DFT results

Q: What does GW (G0W0 from PBE) give for ordered AlAs0.5Sb0.5 in P-4m2, no. 115 (ε_[110] = -1%, uniaxial)?
A: The theoretical E_gap is 1.19 eV.